{"formula": "La₂NiPt", "sg": "Amm2, orthorhombic", "xc": "r²SCAN", "formation energy [eV/atom]": -0.76}